Simulation summary

[B3LYP-D4/C-PCM with no outer waters] aqueous [Mn(C3H2O4)(H2O)4], octahedral, sextet, ligand bound by 2 carboxyl O; ligand, in any protonation state: malonate: Mn–O coordination distance for the bound carboxyl group = 2.115 Å, r_min(Mn–O_water) = 2.249 Å, max. manganese–water bond length r(Mn–O_w) = 2.262 Å